Calculated properties

| Compound | Symmetry | Method | Cell volume per atom [Å^3/atom] |
|---|---|---|---|
| Ag2Mn2Fe(PO4)3 | C2 | r²SCAN+U | 11.5 |
| Pd5GeP | P4/mmm | r2SCAN | 14.9 |
| SrIn2Ge2 | P-3m1 | r2SCAN | 26.7 |
| In2NpBr3F3 | Imm2 | r2SCAN | 22.7 |
| Hf4Rh5In | P4/mmm | r2SCAN | 17.1 |
| CsCuS | Pnma | r²SCAN+rVV10 | 32.7 |
| HfZr3Al8 | R3m | r2SCAN | 17.5 |
| SrTaO2N | Pc | r2SCAN | 13.2 |
| ScOsO4 | P2_1/c | r2SCAN | 11.4 |
| LiZnNiF6 | P4_2nm | r²SCAN+U | 10.4 |
| Zr10CoSb5 | I422 | r2SCAN | 21.6 |
| Sc3MoC4 | Immm | r2SCAN | 11.9 |